Mn at the Σ9 (114)[1-10] symmetric tilt grain boundary in bcc Mo (one solute atom per 0.84 nm²) was studied in PBEsol (remark: only its sign in r2SCAN was checked against measurements), where its Rice-Wang change in the work of separation per solute atom (negative if embrittling) (solute at its most stable site on either fracture surface) equals 0.46 eV.
Ti at the Σ5 symmetric tilt grain boundary on the (210) plane with [001] tilt axis in fcc Ir (one solute atom per 0.83 nm²) was studied in r2SCAN (remark: only its sign was checked against measurements; the fracture surfaces are metastable), where its Rice-Wang change in the work of separation per solute atom (negative if embrittling) (solute at its most stable site on either fracture surface) equals -0.17 eV and its change in the work of separation per area (solute at its most stable site on either fracture surface) equals -0.03 J/m².